Computed values

[DFT (r2SCAN)] Mn₂Pd₅Si in Pbam, no. 55: nearest-neighbour Pd–Si distance = 2.49 angstrom, nearest-neighbour Mn–Pd distance = 2.64 angstrom